Calculations on the Sm-Ni-Zn compound SmNiZn2 [Cmcm] with r²SCAN yield a room-temperature resistivity of 30.1 micro-ohm cm.